Task: estimate the DFT (PBEsol) result for CaFeNiSi₂ [F222].
Answer: formation enthalpy -0.6 eV atom⁻¹

Task: estimate the rev-vdW-DF2 result for Nb₁₀Pb₇ [P3̄1m] (remark: doubtful: it includes the strain energy of another functional's geometry).
Answer: formation enthalpy 0.3 eV atom⁻¹

Task: estimate the r²SCAN+D4 result for As₃SbSTe₅ [R3m] (remark: doubtful: it includes the strain energy of another functional's geometry).
Answer: formation enthalpy 0.0 eV atom⁻¹

Task: estimate the r2SCAN meta-GGA result for Mg₅S₃Se₂ [Immm] (remark: doubtful: it includes the strain energy of another functional's geometry).
Answer: formation enthalpy -1.6 eV atom⁻¹

Task: estimate the MACE-MPA-0 (machine-learned potential) result for MnCoP [P4/nmm].
Answer: formation enthalpy -0.6 eV atom⁻¹

Task: estimate the MS-B86bl result for Au₃Cu [Pmmn] (remark: doubtful: it includes the strain energy of another functional's geometry).
Answer: formation enthalpy 0.0 eV atom⁻¹
As measured, Au3Cu (phase not stated) has a formation enthalpy of -16.1 kJ/mol (298 K).

Q: What does vdW-DF2 give for Mo₂VSe₂Te₄ [P3m1]?
A: The formation enthalpy is -0.3 eV atom⁻¹.

Q: What does HSE06 hybrid DFT give for Ge₃NO₄F₃ [R3] (remark: doubtful: it includes the strain energy of another functional's geometry)?
A: The formation enthalpy is -1.2 eV atom⁻¹.